Simulation summary

When MoSi2 (space group I4/mmm) (C11b structure, in biaxial tension in (110), equal strains in the plane, free along its normal) is calculated with r²SCAN, the out-of-plane strain at 0.8% biaxial strain is -0.3 %, the out-of-plane strain at 2% biaxial strain is -0.7 %, the out-of-plane strain at 4% biaxial strain is -1.3 %, the out-of-plane strain at 6% biaxial strain is -1.9 % and the out-of-plane strain at 8% biaxial strain is -2.4 %.

When the reaction Ru(CH2CHCH2)2(cod)* + O* → Ru(CH2CHCH2)2* + cyclo[CH(O)CH2CH2CHCHCH2CH2CH]* on Ru(0001) (cod: 1,5-cyclooctadiene) is calculated with rev-vdW-DF2 (remark: this method missed its lab check; only an estimate, as no saddle converged), the activation energy E_a (reference: reactants adsorbed separately) is 2.06 eV.